Calculated properties

At the PBEsol+D3(BJ) level, Ag1 Ge2 Li3 O6 (P2_1, No. 4) (remark: doubtful: it includes the strain energy of another functional's geometry) shows an excess enthalpy over a mechanical mixture of P212121 Ag2GeO3 and P212121 Li2GeO3 of 8.576 meV/atom.